SnWSe4, 2D form
functional: DFT (r2SCAN)
remark: doubtful
work function: 5.48 eV

PtAgRu4 in P4/mmm
functional: DFT (r2SCAN)
net magnetic moment: 0.85 μB/atom

Tb2Gd3Pt3 in P63/mcm
functional: PBE+U
formation energy: -0.94 eV/atom

Cd3S2Se in P3m1
functional: DFT (LDA)
volume: 24.8 Å³/atom

La4Y2O9 in C2/m, +3% biaxial strain parallel to (001)
functional: LAK
remark: doubtful
hole mass (harmonic mean over directions): 3.843 m_e

TiNbO4 in P21
functional: DFT-PBE
density of states within about 0.4 eV of the Fermi level: 0.449 states/eV per atom
spin polarisation near the Fermi level: 38.29 %
largest spin moment on one atom: 0.362 μB

ordered W0.125Mo0.875N in P2/m, -0.5% biaxial strain parallel to (100)
functional: SevenNet-0 (machine-learned potential)
energy relative to the unstrained cell: 0.871 meV/atom
mean in-plane stress, positive in tension: -2.762 GPa

ZrSi7C8 in Pm
functional: GFN1-xTB (tight binding)
mean electron effective mass: 2.63 m_e